Simulation summary

1. Pd₂Co₂SiGe in No. 187: DFT (PBE) (remark: not the ground state) density of states within about 0.2 eV of the Fermi level 0.735 states/eV per atom, spin polarisation near the Fermi level -36.95 %, largest spin moment on one atom 1.193 μB
2. W6Ag in Fmmm, +0.8% biaxial strain in the (100) plane: PET-OMAD-S (machine-learned potential) volume 15.9 Å³/atom
3. TaTiGeSi₃ in No. 5, -3.6% (100) biaxial strain: DFT (PBE) density of states within about 0.2 eV of the Fermi level 0.265 states/eV per atom, energy relative to the unstrained cell 47.25 meV/atom, mean in-plane stress, positive in tension -14.95 GPa
4. Zr₂HfSr₃O₉ in No. 123: DFT (PBE) energy of formation -3.31 eV/atom
5. MoWGeSi₃ in No. 38, under uniaxial strain of +1% in the [100] direction: DFT (PBE) (remark: doubtful) density of states within about 0.2 eV of the Fermi level 0.111 states/eV per atom
6. ZrPtS4 in P2/m, +1.5% uniaxial strain along [010]: DFT-LDA mean electron mass 0.44 m_e
7. Ga₂Pt in No. 225, lattice fixed to that of PtSn₂: PET-OMat-S (machine-learned potential) shear modulus (Hill average) 16.77 GPa, Young's modulus (Hill average) 36.47 GPa, elastic constant C11 39.74 GPa, elastic constant C12 2.24 GPa, elastic constant C44 15.57 GPa
8. VZr₂HfO₈ in No. 38: HSE06 hybrid DFT calculated band gap 2.29 eV
9. Mn₆Ta₇B₂C₆ in No. 175: DFT (PBE) lattice constant a 9.497 Å, lattice constant c 3.034 Å
10. rocksalt MgS: PBEsol+D3(BJ)-ATM static permittivity 13.4; vs experimental value: static permittivity = 11 (rock salt)
11. Ru5Ir in R32, -1% uniaxial strain along [11-20]: MACE-MPA-0 (machine-learned potential) volume 13.9 Å³/atom
12. V₃RbF₁₀ in No. 51: PBE+U largest spin moment on one atom 1.900 μB
13. InGa3Sb3As in Cm: DFT (PBEsol) density 5.577 g/cm³, mean distance to the nearest neighbour 2.581 Å, lattice constant a 14.31 Å, lattice constant b 4.312 Å, lattice constant c 7.492 Å, β of the conventional cell 100.1 °
14. vacancy-ordered double perovskite SnRb₂Br₆, +1% (110) biaxial strain: DFT (PBE) mean electronic relative permittivity 3.223, long-wavelength refractive index (mean over directions) 1.795
15. CuLiSi₂ in No. 63: DFT-LDA calculated band gap 0.00 eV
16. PBr3 in P63: DFT-LDA elastic constant C13 19.19 GPa, elastic constant C33 31.02 GPa, elastic constant C44 14.51 GPa, Poisson's ratio (Hill average) 0.287